Task: estimate the DFT (PBEsol) result for CuSiSb2 (P4/mmm) (at 6 GPa) (remark: doubtful).
Answer: Fermi velocity averaged over the Fermi surface 10.30 10⁵ m/s

Task: estimate the PBE+SOC result for AlPt2 (I4/mmm) (remark: doubtful).
Answer: Fermi velocity averaged over the Fermi surface 7.514 10⁵ m/s